Simulation summary

When one impact of a neutral 25 eV Ar atom on low-quartz SiO2(0001) with 5.6 HF per nm² in addition to 9.7 geminal silanols per nm² (perpendicular incidence, aimed 0.1 Å off the highest Si atom, path 0.63 Å from O (3.1 Å above the top) and 0.63 Å from H (2.6 Å above the top), substrate at 0 K) is calculated with r2SCAN molecular dynamics (remark: not checked against measurements; the total energy wasn't well conserved; one trajectory, not a mean), the outgoing kinetic energy of the scattered argon projectile is 0.88 eV, the retained energy fraction of reflected Ar is 3.5 %, the kinetic energy of the O2H4 (stretched, or already in pieces) (from the loose H3O and H2O) ejected from the front is 0.42 eV, the rotational and vibrational kinetic energy of the O2H4 (stretched, or already in pieces) (from the loose H3O and H2O) ejected from the front (as it comes clear) is 0.66 eV, the kinetic energy of the H2O (loose before the impact) ejected from the front is 0.47 eV and the rotational and vibrational kinetic energy of the H2O (loose before the impact) ejected from the front (as it comes clear) is 0.06 eV. When the reaction F* + H* → HF(g) (recombinative desorption) at facing atoms of two dimer rows (Ge-F and Ge-H) on otherwise H-covered Si(001)-2×1 (2.36 nm² cell) is calculated with r2SCAN+rVV10, the μz(TS) − μz(initial surface) per cell with z pointing out of the surface is 0.12 e Å, the q_Hirshfeld(reacting F) at the TS is -0.19 e and the q_Hirshfeld(reacting H) at the TS is 0.05 e. We ran rev-vdW-DF2 on an ordered monolayer of the carboxylic acid C8H8O2 (R-COOH → RCOO* + ½ H2, R = benzyl) on bare Ru(0001) (4.54 molecules per nm², 2 per cell) (remark: this kind of calculation missed its lab check; such tilts were far too large) and found that its average chain tilt angle with respect to the surface normal is 55.5 deg. We ran RPBE on B/Ta(110) (single adatom) (remark: not checked against measurements) and found that its energy change on adsorbing an isolated atom on the surface (negative if bound) is -6.166 eV.